Within r2SCAN+U shifted to the HSE06 gap, CaAgCoF6 (Cc) is found to have a theoretical onset–gap separation (E_onset − E_gap) of 0.01 eV, a threshold energy for direct absorption of 10 per micrometer of 2.23 eV, an α_direct at λ = 589 nm of 0.00 per μm and an ideal solar cell efficiency for a 0.5 μm thick absorber with direct absorption only of 16.9 %.
Within r2SCAN+rVV10 shifted to the HSE06 gap, Tl2TiS4 (Pbca) is found to have a theoretical onset–gap separation (E_onset − E_gap) of 0.02 eV, a threshold energy for direct absorption of 10 per micrometer of 2.22 eV and an ideal solar cell efficiency for a 0.5 μm thick absorber with direct absorption only of 21.3 %.